{"compound": "orthorhombic Mn2NiSn", "space_group": "Ama2, orthorhombic", "method": "PET-OMat-S (machine-learned potential)", "remark": "without LO-TO splitting", "maximum zone-center phonon frequency (no LO-TO splitting) [cm⁻¹]": 271}
{"compound": "trigonal TaNBr", "space_group": "P-3m1, trigonal", "method": "PBE+D3(BJ)", "near-Fermi-level density of states (DOS, window half-width ≈ 0.4 eV) [states/eV per atom]": 0.523}
{"compound": "tetragonal SiTi", "space_group": "I-4m2, tetragonal", "method": "DFT (PBE)", "density ρ [g cm⁻³]": 3.945, "mean nearest-neighbour (NN) spacing [Å]": 2.515, "lattice parameter a [Å]": 4.842, "length of lattice vector c [Å]": 2.728, "average distance from the Ti site to its 6 nearest neighbors [Å]": 2.586, "expt.": "SiTi (FeB type, Pnma): density = 4.34 g/cm³"}
{"compound": "orthorhombic DyFeB3C", "space_group": "Pbam, orthorhombic", "method": "DFT (PBE)", "lattice parameter a [Å]": 5.704, "lattice parameter b [Å]": 11.09, "length of lattice vector c [Å]": 3.543}
{"compound": "orthorhombic TiNbO4", "space_group": "Pca21, orthorhombic", "system": "under biaxial strain of -1.2% in the (100) plane", "method": "MACE-MPA-0 (machine-learned potential)", "atomic volume [Å^3/atom]": 11.8}
{"compound": "orthorhombic FeNiBi2", "space_group": "Cmmm, orthorhombic", "system": "+2.4% axial strain in the [100] direction", "method": "MACE-MPA-0 (machine-learned potential)", "strain energy per atom [meV atom⁻¹]": 2.136, "σ (uniaxial, tension positive) [GPa]": 1.330}
{"compound": "Hf2V2CN3", "space_group": "C2/m", "system": "+1% biaxial strain in the (100) plane", "method": "DFT (r2SCAN)", "near-Fermi-level density of states (DOS, window half-width ≈ 0.2 eV) [states/eV per atom]": 0.513, "strain energy per atom [meV atom⁻¹]": 3.538, "average in-plane stress (tensile positive) [GPa]": 5.289}
{"compound": "monoclinic MoCrSi2", "space_group": "P21, monoclinic", "system": "under biaxial strain of -0.8% in the (001) plane", "method": "DFT (r2SCAN)", "near-Fermi-level density of states (DOS, window half-width ≈ 0.2 eV) [states/eV per atom]": 0.511, "spin polarisation near the Fermi level [%]": 22.91}
{"compound": "trigonal InAl5Sb6", "space_group": "P3m1, trigonal", "method": "rev-vdW-DF2", "atomic volume [Å^3/atom]": 31.3}
{"compound": "monoclinic ordered Si0.5Sn0.5", "space_group": "Cm, monoclinic", "system": "-3% axial strain in the [010] direction", "method": "DFT (PBE)", "near-Fermi-level density of states (DOS, window half-width ≈ 0.2 eV) [states/eV per atom]": 0.106}
{"compound": "Sr2TiRuO6", "space_group": "I4/m", "method": "DFT (PBEsol)", "DOS at EF [states/eV per atom]": 0.231, "spin polarisation near the Fermi level [%]": -94.16, "maximum local spin moment [μB]": 1.373}
{"compound": "monoclinic ordered ScCl1.5Br1.5", "space_group": "Pm, monoclinic", "method": "PET-MAD-S 1.6 (machine-learned potential)", "remark": "without LO-TO splitting", "maximum zone-center phonon frequency (no LO-TO splitting) [cm⁻¹]": 334}
{"compound": "Al2PSb", "space_group": "P-4m2", "system": "+2.4% shear strain between [110] and [001]", "method": "revPBE", "calculated energy band gap [eV]": 0.65}
{"compound": "rhombohedral SnCdF4", "space_group": "R-3m, rhombohedral", "method": "HSE06@PBE", "calculated Eg^dir [eV]": 4.574}
{"compound": "Tl8C4Te2SeS", "space_group": "R3m", "system": "+2% biaxial strain in the (11-20) plane, other dimensions held", "method": "DFT (r2SCAN)", "average in-plane stress (tensile positive) [GPa]": 1.756}
{"compound": "trigonal SnO2", "space_group": "P3221, trigonal", "system": "using the TiO2 cell parameters", "method": "MACE-MPA-0 (machine-learned potential)", "isotropic shear modulus μ (Hill approximation) [GPa]": 4.32, "isotropic Young's modulus in the Voigt–Reuss–Hill (VRH) scheme [GPa]": 10.54, "stiffness matrix element C11 [GPa]": 17.27, "stiffness matrix element C12 [GPa]": 5.33, "stiffness matrix element C13 [GPa]": -0.61, "stiffness matrix element C33 [GPa]": 15.10, "expt.": "unstrained SnO2 (P42/mnm): Young's modulus = 263 GPa (298 K); unstrained SnO2 (cassiterite (rutile structure), P42/mnm): shear modulus = 101.8 GPa (298 K, isotropic average)"}
{"compound": "L10 PtPd", "space_group": "P4/mmm", "system": "-1.5% biaxial strain in the (001) plane", "method": "EAM (force field)", "remark": "without LO-TO splitting", "maximum zone-center phonon frequency (no LO-TO splitting) [cm⁻¹]": 196}
{"compound": "cubic ordered SnHf0.5Ti0.5O3", "space_group": "Fm-3m, cubic", "method": "DFT-LDA", "me* [m_e]": 0.24}
{"compound": "orthorhombic ordered BaZr0.5Ti0.5Se3", "space_group": "Pmm2, orthorhombic", "system": "3 GPa", "method": "DFT (PBE)", "remark": "doubtful: the k-mesh, or the interpolation on it, may be too coarse", "near-Fermi-level density of states (DOS, window half-width ≈ 0.2 eV) [states/eV per atom]": 0.120}
{"compound": "hexagonal Y2GaAs3", "space_group": "P-6m2, hexagonal", "method": "DFT (PBEsol)", "atomic volume [Å^3/atom]": 22.7}
{"compound": "BaAl2HfO6", "space_group": "I-42m", "method": "DFT (PBEsol)", "hole conductivity effective mass (directional harmonic mean) [m_e]": 0.961}
{"compound": "AlSb", "system": "using the GaSb cell parameters", "method": "hybrid DFT (HSE06)", "calculated energy band gap [eV]": 1.73, "expt.": "unstrained AlSb (F-43m): band gap = 1.62 eV (300 K)"}
{"compound": "PbGe2Te3", "space_group": "Immm", "method": "DFT-LDA", "calculated energy band gap [eV]": 0.47}
{"compound": "cubic RhCo", "space_group": "Fd-3m, cubic", "method": "DFT (PBE)", "remark": "doubtful: it includes the strain energy of another functional's geometry", "enthalpy of formation [eV per atom]": 0.09}